First-principles data

- Ba2InSn3 (Fmmm): r2SCAN nearest-neighbour In–Sn distance 2.82 Å, nearest-neighbour Ba–Sn distance 3.68 Å
- Ag3Ga8 (Pm-3m): r2SCAN atomic volume 19 A^3/atom
- MgCu3Zn9 (C2/m): r2SCAN hyperbolic window width 0.00 eV, avg. Im ε_inter for λ from 800 to 2500 nm 80
- Y5Ir2Ag (I4/mcm): r2SCAN absorption cross section per particle volume (C_abs/V) for a small sphere immersed in water, 400 to 700 nm 20 μm²/μm³, absorption cross section per particle volume (C_abs/V) for a small sphere immersed in water, 700 to 1350 nm 4.7 μm²/μm³
- Pd2Cu13 (P-1): r2SCAN atomic volume 12 A^3/atom
- LaPdCu (P-6m2): r2SCAN Cu NQCC (absolute value) 32.9 MHz, max. NQR freq. (Cu) 16.4 MHz
- LaMg2GaGe (I4mm): r2SCAN DOS at the Fermi level 0.39 per eV per atom
- LaRh (Cmcm): r2SCAN worst-axis ρ_0λ 40.0 ×10⁻¹⁶ Ω m²
- BaPm2PtO5 (P4/mbm): r2SCAN shifted to the HSE06 gap refractive index in the long-wavelength limit 2.21, optical dielectric constant 4.90, 589 nm refractive index 2.28, birefringence in the long-wavelength limit 0.036, optical anisotropy Δn (589 nm) 0.045, Abbe value 25
- Cs4SrPb3F12 (Im-3m): r2SCAN average Bader charge of Cs 0.92 e, average Bader charge of Sr 1.69 e, average Bader charge of Pb 1.58 e, average Bader charge of F -0.84 e
- Tl2Pb2OsO6 (C2/m): r2SCAN unscreened plasma frequency 1.32 eV, Fermi velocity v_F (rms) 2.61 ×10⁵ m/s, ρλ 78.3 ×10⁻¹⁶ Ω m², ω_p,min 0.98 eV, ħω_p (max) 1.69 eV, ρ_0λ along the best axis 50.6 ×10⁻¹⁶ Ω m²
- AgBiOSe (Pca21): r2SCAN n(O 2p) per atom summed over filled states 4.9, occupied O 2p band center relative to the valence band maximum -3.90 eV, n(Se 4p) per atom summed over filled states 4.8, occupied Se 4p band center relative to the valence band maximum -2.17 eV